Calculated properties

| compound | symmetry | functional | result |
|---|---|---|---|
| CsRhPbH6 | P3m1, #156 | r2SCAN shifted to the HSE06 gap | ordinary refractive index at 589 nm 2.43; RI at 589 nm (along c) 2.06 |
| Zr3AuAl3Si2 | P-62m, #189 | r²SCAN | color coordinate L* 78; colour parameter a* 0.00; color parameter b* 5; CIE 1976 a,b chroma 5 |
| Ba3ReO5Cl2 | Cmcm, #63 | r²SCAN | NN Re–O separation 1.71 Å; NN Ba–O separation 2.62 Å; NN Ba–Cl separation 3.18 Å |
| NaAuSn | Pnma, #62 | r²SCAN | B0 51 GPa |
| LaPt3B | P4mm, #99 | r²SCAN | formation energy from the elements -1.0 eV atom⁻¹ |
| Ti6FeP2 | P-62m, #189 | r²SCAN | density of states at the Fermi level 0.66 per eV per atom |
| Tl3La2NdTe6 | C2/m, #12 | r2SCAN+rVV10 | number of electrons in occupied 6s states per Tl atom 1.9; occupied Tl 6s band centre relative to the VBM -5.02 eV; number of electrons in occupied 6p states per Tl atom 1.0; number of electrons in occupied 5d states per La atom 1.8; number of electrons in occupied 4f states per La atom 0.2; occupied La 4f band centre relative to the VBM -1.60 eV |
| YAuGa4 | Cmcm | r²SCAN | calculated band gap including spin-orbit coupling 0.00 eV |
| Co2RhIr | I-4m2, #119 | r²SCAN | volume magnetization μ0M 0.98 T; spin polarization at EF -3 % |
| FePdCu | C2/m, #12 | r²SCAN | site-projected magnetic moment of Fe 3.21 μ_B; site-projected magnetic moment of Pd 0.24 μ_B; site-projected magnetic moment of Cu 0.07 μ_B |
| La5Te6 | C2/m, #12 | r2SCAN+rVV10 | La 5d partial density of states at the Fermi level per eV per La atom 0.88; La 4f partial density of states at the Fermi level per eV per La atom 0.15; Te 5s partial density of states at the Fermi level per eV per Te atom 0.002; Te 5p partial density of states at the Fermi level per eV per Te atom 0.072 |
| CaP4O11 | Cmce | r²SCAN | formation energy from the elements -2.5 eV atom⁻¹ |